First-principles data

BaCa3Au2O4Cl2 (Pm) was studied in hybrid DFT (HSE06), where its Hill shear modulus equals 20.56 GPa, its polycrystalline Young's modulus (Hill) equals 54.75 GPa, its mixing energy relative to Ba2AuO2Cl and Ca2AuO2Cl in the R-3m structure equals 31.21 meV atom⁻¹, its Poisson's ratio from the Hill-averaged bulk and shear moduli equals 0.332, its polycrystalline longitudinal sound velocity equals 3.939 km s⁻¹ and its aggregate shear-wave velocity VS equals 1.977 km s⁻¹.
Ca4BiTe2I (No. 139) was studied in PET-MAD-S 1.6 (machine-learned potential), where its Hill shear modulus equals 22.83 GPa, its polycrystalline Young's modulus (Hill) equals 56.44 GPa, its elastic tensor component C11 equals 84.80 GPa, its elastic tensor component C12 equals 15.08 GPa, its elastic tensor component C13 equals 14.18 GPa and its elastic tensor component C33 equals 66.29 GPa.
Within DFT (r2SCAN), the (110) surface of ScV2 (I4/mmm) (11.2 Å film) is found to have a DOS near EF (about ±0.2 eV) of 1.072 states/eV per atom.
Within DFT (r2SCAN), Ta_V in alpha-Cu3V2O8 (1 in 4) is found to have a M_tot per cell of 6 Bohr magnetons and a largest on-site spin moment of 0.699 Bohr magnetons.
the (100) Rb2NiCl5 surface (No. 107) (10.5 Å film) was studied in DFT (LDA), where its net magnetization equals 0.12 Bohr magnetons per atom.
Within HISS, the (100) CaAuInGa surface (No. 12) (5.2 Å film) is found to have a work function of 3.32 eV.
Within DFT (LDA), MnPt4Fe2Co3 (No. 10) is found to have a DOS near EF (about ±0.4 eV) of 1.344 states/eV per atom, a spin polarization near the Fermi level of -28.56 % and a largest on-site spin moment of 3.048 Bohr magnetons.
AgCd2GaS4 (No. 121) was studied in DFT (PBEsol), where its E_form equals -0.59 eV atom⁻¹.
Rb2InGaAs2O (No. 1) was studied in DFT (r2SCAN), where its average volume per atom equals 26.2 Å³ per atom.
Pb5CdS6 (No. 12) was studied in DFT (LDA) (remark: without LO-TO splitting), where its maximum zone-center phonon frequency (no LO-TO splitting) equals 251 cm^-1.
Within HISS, neutral V_Ti (site 2 of 2) in Zr4Ti3N7 (No. 2) (28-atom cell) is found to have a DOS near EF (about ±0.4 eV) of 0.230 states/eV per atom.
the (101) Zr4NbGa3 surface (No. 140) (11.7 Å film) was studied in vdW-DF3-opt1, where its DOS near EF (about ±0.2 eV) equals 1.111 states/eV per atom.